HSE gives MgMoO4 (space group P21/c) (remark: without LO-TO splitting) a highest phonon wavenumber at q = 0 (without LO–TO splitting) of 1041 1/cm.